Calculated properties

compound	space group	system	functional	work function [eV]	expt.
WHfSi(210) slab	Pnma	-	r2SCAN	4.49	-
Mo2Nb6Hf(223) slab	C2/m	-	r2SCAN	3.78	-
tetragonal dimolybdenum nitride(001) slab	-	-	r2SCAN	3.67	Mo2N (phase not stated): work function 5.33 eV
Mn3Si (trimanganese silicide)	Fm-3m	(110) face	r2SCAN	4.74	-
GaFeGe(111) slab	Fddd	-	r2SCAN	4.27	-
Bi2Hg4Rb3(100) slab	C2/m	-	PBEsol	3.05	-
β-Nb2N	P-31m	(20-21) surface	r2SCAN	3.39	-
Ni3Pr2Ge5(121) slab	Ibam	ISPIN = 1	r2SCAN	3.07	-